Calculated properties

* vacancy-ordered double perovskite cesium chlorostannate in Fm$\bar{3}$m, no. 225, -1% isotropic strain within the (110) plane: DFT (PBE) lowest Γ-point phonon frequency excluding acoustic modes (imaginary reported as negative) 34.52 cm⁻¹
* RhPb in P6$_3$/mmc, no. 194: DFT (PBE) lowest Γ-point phonon frequency excluding acoustic modes (imaginary reported as negative) 98.97 cm⁻¹
* nickel(II) chromite (NiCr$_2$O$_4$) in Imma, no. 74: PET-OMat-S (machine-learned potential) (remark: doubtful) lowest Γ-point phonon frequency excluding acoustic modes (imaginary reported as negative) 182.9 cm⁻¹
* hexagonal trisodium bismuthide in P6$_3$/mmc, no. 194: optB86b-vdW lowest Γ-point phonon frequency excluding acoustic modes (imaginary reported as negative) 34.20 cm⁻¹
* ZnIn2S4 in P63mc, -3% uniaxial strain along [1-100]: r²SCAN+rVV10 lowest Γ-point phonon frequency excluding acoustic modes (imaginary reported as negative) 15.76 cm⁻¹
* Y$_2$ScBN$_4$ in Cm, no. 8: DFT (PBEsol) lowest Γ-point phonon frequency excluding acoustic modes (imaginary reported as negative) 114.8 cm⁻¹, direction-averaged optical dielectric constant 6.059, n$_{avg}$ (long-wavelength limit, mean over directions) 2.462
* Sc$_2$AlN$_3$ in C2/m, no. 12: PET-OMAD-S (machine-learned potential) lowest Γ-point phonon frequency excluding acoustic modes (imaginary reported as negative) 103.4 cm⁻¹
* Mg$_4$ZrN$_4$ in P$\bar{4}$3m, no. 215, +0.5% isotropic strain within the (001) plane: DFT (PBE) lowest Γ-point phonon frequency excluding acoustic modes (imaginary reported as negative) 201.2 cm⁻¹, direction-averaged optical dielectric constant 5.860
* LaAgO2 in R-3m, +2% uniaxial strain along [0001], other dimensions held: PET-OMAD-S (machine-learned potential) lowest Γ-point phonon frequency excluding acoustic modes (imaginary reported as negative) 69.58 cm⁻¹
* FePI in Pmn2$_1$, no. 31, -1% uniaxial deformation along [010]: revPBE lowest Γ-point phonon frequency excluding acoustic modes (imaginary reported as negative) 99.57 cm⁻¹
* hexagonal Gd2O3 in P-3m1: r2SCAN meta-GGA lowest Γ-point phonon frequency excluding acoustic modes (imaginary reported as negative) 103.7 cm⁻¹
* Ga4Al2P5Sb in Cm: MACE-MPA-0 (machine-learned potential) lowest Γ-point phonon frequency excluding acoustic modes (imaginary reported as negative) 56.43 cm⁻¹
* RuV$_2$NbO$_8$ in Cmmm, no. 65: SevenNet-0 (machine-learned potential) lowest Γ-point phonon frequency excluding acoustic modes (imaginary reported as negative) 45.86 cm⁻¹
* NaCl-type argentous fluoride, [001] axis strained by +2.4%, remaining dimensions unchanged: DFT-LDA lowest Γ-point phonon frequency excluding acoustic modes (imaginary reported as negative) 175.8 cm⁻¹
* Mn$_2$CoGaN in P4/mmm, no. 123: PET-OMat-S (machine-learned potential) lowest Γ-point phonon frequency excluding acoustic modes (imaginary reported as negative) 98.39 cm⁻¹
* SrCaZr$_2$O$_6$ in Imm2, no. 44, at a pressure of 20 GPa: DFT-LDA lowest Γ-point phonon frequency excluding acoustic modes (imaginary reported as negative) -101.1 cm⁻¹, direction-averaged optical dielectric constant 4.707, n$_{avg}$ (long-wavelength limit, mean over directions) 2.170
* Ga$_3$V$_3$As$_8$ in P$\bar{6}$, no. 174: SevenNet-0 (machine-learned potential) lowest Γ-point phonon frequency excluding acoustic modes (imaginary reported as negative) -77.42 cm⁻¹
* cubic caesium lead fluoride, -1% isotropic strain within the (001) plane: MACE-MPA-0 (machine-learned potential) lowest Γ-point phonon frequency excluding acoustic modes (imaginary reported as negative) -43.91 cm⁻¹
* GaAl3N4 in P-43m, at 12 GPa: CHGNet 0.3.0 (machine-learned potential) lowest Γ-point phonon frequency excluding acoustic modes (imaginary reported as negative) 210.2 cm⁻¹
* CdCl2-type cobaltous chloride in R$\bar{3}$m, no. 166, -2.25% biaxial strain in (0001), no Poisson relaxation: rev-vdW-DF2 lowest Γ-point phonon frequency excluding acoustic modes (imaginary reported as negative) 162.5 cm⁻¹
* WMoO6 in Amm2, +2% biaxial strain in the (001) plane: DFT (PBEsol) lowest Γ-point phonon frequency excluding acoustic modes (imaginary reported as negative) -201.6 cm⁻¹
* Pb$_2$HfTiO$_6$ in P4/mmm, no. 123, at a pressure of 5 GPa: DFT (PBE) lowest Γ-point phonon frequency excluding acoustic modes (imaginary reported as negative) -192.1 cm⁻¹
* Sc$_2$YAl$_3$O$_9$ in Cmmm, no. 65: SevenNet-l3i5 (machine-learned potential) lowest Γ-point phonon frequency excluding acoustic modes (imaginary reported as negative) -285.8 cm⁻¹
* carbon (C) in Fmmm, no. 69, +1% uniaxial deformation along [100]: GFN1-xTB (tight binding) lowest Γ-point phonon frequency excluding acoustic modes (imaginary reported as negative) 767.8 cm⁻¹
* Sr$_3$Nb$_2$TiO$_9$ in P$\bar{3}$m1, no. 164: MACE-MPA-0 (machine-learned potential) lowest Γ-point phonon frequency excluding acoustic modes (imaginary reported as negative) 64.64 cm⁻¹
* magnesium silicon nitride (MgSiN$_2$) in R3m, no. 160, +1.5% isotropic strain within the (0001) plane: DFT (PBE) lowest Γ-point phonon frequency excluding acoustic modes (imaginary reported as negative) 208.7 cm⁻¹
* Li2Al2Se3Te in C2: PET-MAD-S 1.6+D3(BJ) (machine-learned potential) lowest Γ-point phonon frequency excluding acoustic modes (imaginary reported as negative) 69.55 cm⁻¹
* hcp La in P63/mmc: DFT (PBE) lowest Γ-point phonon frequency excluding acoustic modes (imaginary reported as negative) 32.40 cm⁻¹
* tetragonal barium metatitanate in P4mm, no. 99, at a pressure of 4 GPa: DFT (PBEsol) lowest Γ-point phonon frequency excluding acoustic modes (imaginary reported as negative) -93.16 cm⁻¹
* ordered Mg$_{0.5}$Zn$_{0.5}$O in R3m, no. 160: DFT (PBE) lowest Γ-point phonon frequency excluding acoustic modes (imaginary reported as negative) 119.1 cm⁻¹, direction-averaged optical dielectric constant 3.829, n$_{avg}$ (long-wavelength limit, mean over directions) 1.957
* vanadium disilicide (VSi$_2$) in I4/mmm, no. 139, constrained to the MoSi$_2$ lattice: DFT (PBEsol) lowest Γ-point phonon frequency excluding acoustic modes (imaginary reported as negative) 269.1 cm⁻¹
* InGaAl2O6 in R3: MACE-MPA-0 (machine-learned potential) lowest Γ-point phonon frequency excluding acoustic modes (imaginary reported as negative) 153.1 cm⁻¹